Calculated properties

According to r²SCAN, BaCuAsS₃ (space group Pbam) has a formation energy of -1.04 eV per atom.